First-principles data

Task: estimate the MACE-MPA-0 (machine-learned potential) result for Sc10Ge3Si3 [P-62m].
Answer: elastic constant C44 60.65 GPa, VRH Poisson's ratio 0.175, longitudinal wave velocity of the polycrystalline aggregate 6.497 km s⁻¹, v_t (polycrystal) 4.078 km s⁻¹ and elastic-constant Debye temperature T_D 492.2 K

Q: What does rev-vdW-DF2 give for PtSeTe [P3m1, no. 156] (-1.2% isotropic strain within the (10-10) plane)?
A: The cell volume per atom is 22.3 Å³/atom.